{"compound": "monoclinic CdZn3S3Se", "space_group": "Cm", "method": "Stillinger-Weber (force field)", "remark": "without LO-TO splitting", "highest phonon wavenumber at q = 0 (without LO–TO splitting) [cm^-1]": 449}
{"compound": "tetragonal CaRuCoAs2", "space_group": "I-4m2", "method": "DFT (PBEsol)", "remark": "without LO-TO splitting", "highest phonon wavenumber at q = 0 (without LO–TO splitting) [cm^-1]": 301}
{"compound": "trigonal CsTlTe", "space_group": "P3m1", "method": "PET-MAD-S 1.6 (machine-learned potential)", "remark": "without LO-TO splitting", "highest phonon wavenumber at q = 0 (without LO–TO splitting) [cm^-1]": 97}
{"compound": "rhombohedral Co3NiO8", "space_group": "R-3m", "method": "rVV10", "remark": "without LO-TO splitting", "highest phonon wavenumber at q = 0 (without LO–TO splitting) [cm^-1]": 569}
{"compound": "monoclinic BaLaCuS3", "space_group": "P2_1/m", "method": "DFT (PBEsol)", "remark": "without LO-TO splitting", "highest phonon wavenumber at q = 0 (without LO–TO splitting) [cm^-1]": 296}
{"compound": "rhombohedral Ir3Cu2", "space_group": "R-3m", "method": "MACE-MPA-0 (machine-learned potential)", "remark": "without LO-TO splitting", "highest phonon wavenumber at q = 0 (without LO–TO splitting) [cm^-1]": 226}
{"compound": "tetragonal Y2Sc2CSb2", "space_group": "I4/mmm", "method": "PET-MAD-S 1.6 (machine-learned potential)", "remark": "without LO-TO splitting", "highest phonon wavenumber at q = 0 (without LO–TO splitting) [cm^-1]": 455}
{"compound": "tetragonal AgCu9", "space_group": "P4/mmm", "method": "DFT (PBEsol)", "remark": "without LO-TO splitting", "highest phonon wavenumber at q = 0 (without LO–TO splitting) [cm^-1]": 254}
{"compound": "tetragonal CdZn4SSe4", "space_group": "I-4m2", "method": "PET-MAD-S 1.6 (machine-learned potential)", "remark": "without LO-TO splitting", "highest phonon wavenumber at q = 0 (without LO–TO splitting) [cm^-1]": 293}
{"compound": "tetragonal Cs2RhF4Cl2", "space_group": "I4/mmm", "method": "SevenNet-l3i5 (machine-learned potential)", "remark": "without LO-TO splitting", "highest phonon wavenumber at q = 0 (without LO–TO splitting) [cm^-1]": 470}
{"compound": "tetragonal AgCu5", "space_group": "P4/mmm", "method": "EAM (force field)", "remark": "without LO-TO splitting", "highest phonon wavenumber at q = 0 (without LO–TO splitting) [cm^-1]": 253}
{"compound": "tetragonal WPt4Cu3", "space_group": "I4/mmm", "method": "DFT (PBEsol)", "remark": "without LO-TO splitting", "highest phonon wavenumber at q = 0 (without LO–TO splitting) [cm^-1]": 213}